When substitutional C on the O site in the TaN(001)/m-HfO2(001)/TaN(001) metal–insulator–metal stack (2.2 Å from the electrode's outer plane at interface 1, at a site bonded to 2 Hf + 1 Ta, 7.5×10¹³ per cm²) is calculated with LAK (remark: one site in one model; only its sign was checked against measurements), the shift of the electron barrier (positive if the effective work function rises) is 0.33 eV. We ran r2SCAN on Cl occupying one O site in a stack of orthorhombic-phase Hf0.5Zr0.5O2 between (111)-oriented TiN electrodes (1.6 Å from the electrode's outer plane at interface 1, at a site bonded to 3 Ti + 1 Zr, 6.3×10¹³ per cm²) (remark: one site in one model; the defect moves or rebonds away from this site; the oxide holds a little charge at the Fermi level; only its sign was checked against measurements) and found that its shift of the electron barrier (positive if the effective work function rises) is -0.02 eV. We ran r2SCAN on an extra O atom at an interstitial site in a stack of monoclinic HfO2(010) between Pt(111) electrodes (2.9 Å inside the electrode from interface 1, 9.4×10¹³ per cm²) (remark: one site in one model; only its sign was checked against measurements) and found that its shift of the electron barrier (positive if the effective work function rises) is 0.02 eV. We ran r2SCAN on H on O's site in a stack of monoclinic HfO2(001) between TiN(111) electrodes (2.0 Å from the electrode's outer plane at interface 1, at a site bonded to 2 Hf + 1 Ti, 6.3×10¹³ per cm²) (remark: one site in one model; only its sign was checked against measurements) and found that its shift of the electron barrier (positive if the effective work function rises) is -0.05 eV. We ran HSE06 on O_N in an amorphous-Al2O3 stack between TiN(001) electrodes carrying 5.2×10¹⁴ additional O per cm² (in the electrode's outer plane at interface 1, at a site bonded to 5 Ti, 8.6×10¹³ per cm²) (remark: one site in one model; only its sign was checked against measurements) and found that its shift of the electron barrier (positive if the effective work function rises) is -0.07 eV. When an O vacancy in an m-ZrO2(010) stack contacted on both sides by TiN(001) electrodes (2.0 Å from the electrode's outer plane at interface 1, at a site bonded to 1 Ti + 2 Zr, 9.2×10¹³ per cm²) is calculated with r2SCAN (remark: one site in one model; only its sign was checked against measurements), the shift of the electron barrier (positive if the effective work function rises) is -0.06 eV. When Al on W's site in a stack of monoclinic HfO2(010) between W(110) electrodes (in the electrode's outer plane at interface 1, at a site bonded to 2 O + 8 W, 9.4×10¹³ per cm²) is calculated with LAK (remark: one site in one model; includes another atom's leaving its site; another form of the defect shifts it differently; includes a wider rearrangement of the stack; only its sign was checked against measurements), the shift of the electron barrier (positive if the effective work function rises) is 0.11 eV. We ran PBEsol on Al on W's site in a stack of orthorhombic Hf0.5Zr0.5O2 between W(001) electrodes with 6.0 more O per nm² (in the electrode's outer plane at interface 1, at a site bonded to 2 O + 6 W, 7.5×10¹³ per cm²) (remark: one site in one model; only its sign was checked against measurements) and found that its shift of the electron barrier (positive if the effective work function rises) is -0.11 eV. We ran LAK on V_O in TiN(001)/a-Ta2O5/TiN(001) with 5.2×10¹⁴ cm⁻² extra O (2.0 Å from the electrode's outer plane at interface 1, at a site bonded to 1 Ta + 1 Ti, 8.6×10¹³ per cm²) (remark: one site in one model; only its sign was checked against measurements) and found that its shift of the electron barrier (positive if the effective work function rises) is -0.03 eV. We ran HSE06 on substitutional F on the O site in the Ti3AlC(001)/m-HfO2(001)/Ti3AlC(001) metal–insulator–metal stack (2.7 Å from the electrode's outer plane at interface 1, at a site bonded to 2 Hf + 1 Ti, 7.5×10¹³ per cm²) (remark: one site in one model; the defect moves or rebonds away from this site; run without spin; only its sign was checked against measurements) and found that its shift of the electron barrier (positive if the effective work function rises) is 0.09 eV. We ran LAK on interstitial O in a stack of amorphous HfO2 and amorphous SiO2 between TiN(001) electrodes with 1.7 more O per nm² (2.0 Å from the electrode's outer plane at interface 1 (with the amorphous HfO2), 8.6×10¹³ per cm²) (remark: one site in one model; the defect moves or rebonds away from this site; includes a wider rearrangement of the stack; only its sign was checked against measurements) and found that its shift of the electron barrier (positive if the effective work function rises) is 0.39 eV. We ran r2SCAN on La on Mo's site in a stack of amorphous Al2O3 between Mo(110) electrodes (0.8 Å from the electrode's outer plane at interface 1, at a site bonded to 3 Al + 10 Mo, 8.9×10¹³ per cm²) (remark: one site in one model; includes a wider rearrangement of the stack; only its sign was checked against measurements) and found that its shift of the electron barrier (positive if the effective work function rises) is -0.44 eV. When interstitial H in a stack of monoclinic HfO2(010) between Mo(110) electrodes with 5.6 more O per nm² (3.3 Å inside the electrode from interface 1, 9.4×10¹³ per cm²) is calculated with HSE06 (remark: one site in one model; only its sign was checked against measurements), the shift of the electron barrier (positive if the effective work function rises) is -0.01 eV. We ran HSE06 on interstitial O in a stack of a-Al2O3 between W(110) electrodes, O-enriched by 6.2 per nm² (1.4 Å from the electrode's outer plane at interface 1, 8.8×10¹³ per cm²) (remark: one site in one model; only its sign was checked against measurements) and found that its shift of the electron barrier (positive if the effective work function rises) is 0.21 eV.